{"formula": "ScYAl2O6", "sg": "R32", "case": "at 3 GPa", "xc": "DFT-PBEsol", "a [Å]": 5.170, "lattice parameter c [Å]": 12.45, "D_calc [g cm⁻³]": 4.905, "mean distance to the closest neighbouring atom [Å]": 1.922, "min. Al–1NN distance [Å]": 1.858, "distance from Al to its farthest first-shell neighbor [Å]": 1.895}
{"formula": "La2ScFeO6", "sg": "R-3", "case": "at a pressure of 5 GPa", "xc": "DFT-r2SCAN", "remark": "doubtful: the run may have ended in a false, metastable or unconverged electronic or spin state", "a [Å]": 5.558, "lattice parameter c [Å]": 13.24, "D_calc [g cm⁻³]": 6.676, "mean distance to the closest neighbouring atom [Å]": 2.027, "min. La–1NN distance [Å]": 2.412, "distance from La to its farthest first-shell neighbor [Å]": 2.797}
{"formula": "YSc2N3", "sg": "C2/m", "case": "+2% biaxial strain parallel to (100)", "xc": "DFT-r2SCAN", "a [Å]": 16.97, "lattice parameter b [Å]": 3.351, "lattice parameter c [Å]": 5.807, "D_calc [g cm⁻³]": 4.728, "mean distance to the closest neighbouring atom [Å]": 2.312, "min. N–1NN distance [Å]": 2.290}
{"formula": "ordered Ge2.5Si0.5N4", "sg": "R-3m", "case": "-3% biaxial strain parallel to (0001)", "xc": "DFT-PBE", "a [Å]": 5.642, "lattice parameter c [Å]": 14.36, "D_calc [g cm⁻³]": 6.335, "mean distance to the closest neighbouring atom [Å]": 1.889, "min. N–1NN distance [Å]": 1.867, "distance from N to its farthest first-shell neighbor [Å]": 1.984}
{"formula": "scandium orthoaluminate", "sg": "R3c", "case": "-3.6% uniaxial strain parallel to [0001]", "xc": "DFT-PBEsol", "a [Å]": 5.103, "lattice parameter c [Å]": 12.67, "D_calc [g cm⁻³]": 4.182, "mean distance to the closest neighbouring atom [Å]": 1.907, "min. Sc–1NN distance [Å]": 2.055, "distance from Sc to its farthest first-shell neighbor [Å]": 2.214, "expt.": "unstrained ScAlO3 (perovskite, Pnma): density 4.28 g/cm³"}
{"formula": "Cd2AsCl", "sg": "P3m1", "case": "+1% biaxial strain parallel to (0001)", "xc": "DFT-PBE", "a [Å]": 4.549, "lattice parameter c [Å]": 7.003, "D_calc [g cm⁻³]": 4.436, "mean distance to the closest neighbouring atom [Å]": 2.657, "min. Cd–1NN distance [Å]": 2.570, "distance from Cd to its farthest first-shell neighbor [Å]": 2.855}
{"formula": "Cd2FeNi3O8", "sg": "R-3m", "xc": "PBE+U", "a [Å]": 6.174, "lattice parameter c [Å]": 14.99}
{"formula": "Zr2MoRh3", "sg": "R-3m", "xc": "DFT-PBE", "a [Å]": 5.344, "lattice parameter c [Å]": 12.40, "D_calc [g cm⁻³]": 9.537, "mean distance to the closest neighbouring atom [Å]": 2.712, "min. Zr–1NN distance [Å]": 2.980, "distance from Zr to its farthest first-shell neighbor [Å]": 3.233}
{"formula": "PbSi3C3Sn", "sg": "P3m1", "case": "+1.6% biaxial strain in the (0001) plane", "xc": "r²SCAN+rVV10", "a [Å]": 3.171, "lattice parameter c [Å]": 14.27, "D_calc [g cm⁻³]": 5.961, "mean distance to the closest neighbouring atom [Å]": 2.063, "min. C–1NN distance [Å]": 1.904, "distance from C to its farthest first-shell neighbor [Å]": 1.924}
{"formula": "CsGeI2Br", "sg": "Pmmm", "case": "+2% biaxial strain parallel to (001)", "xc": "DFT-PBEsol", "a [Å]": 4.423, "lattice parameter b [Å]": 5.524, "lattice parameter c [Å]": 7.877, "D_calc [g cm⁻³]": 4.653, "mean distance to the closest neighbouring atom [Å]": 3.095, "min. Cs–1NN distance [Å]": 3.938}
{"formula": "In5AlN6", "sg": "R3", "case": "-2.4% biaxial strain parallel to (0001)", "xc": "DFT-PBE", "a [Å]": 5.920, "lattice parameter c [Å]": 17.25, "D_calc [g cm⁻³]": 6.519, "mean distance to the closest neighbouring atom [Å]": 2.041, "min. N–1NN distance [Å]": 1.912, "distance from N to its farthest first-shell neighbor [Å]": 2.162}
{"formula": "Ni2PCl", "sg": "P-4m2", "xc": "DFT-PBE", "a [Å]": 3.109, "lattice parameter c [Å]": 6.589, "D_calc [g cm⁻³]": 4.793, "mean distance to the closest neighbouring atom [Å]": 2.215, "min. P–1NN distance [Å]": 2.163, "distance from P to its farthest first-shell neighbor [Å]": 2.163}
{"formula": "PdNi3GeSi3", "sg": "Pm", "case": "-1% uniaxial strain parallel to [010]", "xc": "DFT-PBE", "a [Å]": 5.393, "lattice parameter b [Å]": 3.360, "lattice parameter c [Å]": 5.881, "D_calc [g cm⁻³]": 6.846, "mean distance to the closest neighbouring atom [Å]": 2.344, "min. Si–1NN distance [Å]": 2.260}
{"formula": "AlB5N6", "sg": "P-6m2", "case": "at a pressure of 2 GPa", "xc": "PBE+D3(BJ)", "a [Å]": 2.643, "lattice parameter c [Å]": 18.52, "D_calc [g cm⁻³]": 2.448, "mean distance to the closest neighbouring atom [Å]": 1.526, "min. B–1NN distance [Å]": 1.526, "distance from B to its farthest first-shell neighbor [Å]": 1.526}
{"formula": "L21 YbAu2In", "case": "+1.5% biaxial strain parallel to (111)", "xc": "DFT-PBEsol", "remark": "doubtful", "a [Å]": 6.871, "mean distance to the closest neighbouring atom [Å]": 2.914, "min. Au–1NN distance [Å]": 2.904, "distance from Au to its farthest first-shell neighbor [Å]": 2.999, "strain perpendicular to the (111) plane [%]": -1.119, "expt.": "unstrained YbAu2In (Heusler type, Fm-3m): a = 6.86 Å (298 K, cubic cell doubled relative to CsCl cell)"}
{"formula": "CoNiCu", "sg": "P3m1", "xc": "DFT-PBE", "a [Å]": 2.503, "lattice parameter c [Å]": 6.210, "D_calc [g cm⁻³]": 8.932, "mean distance to the closest neighbouring atom [Å]": 2.473}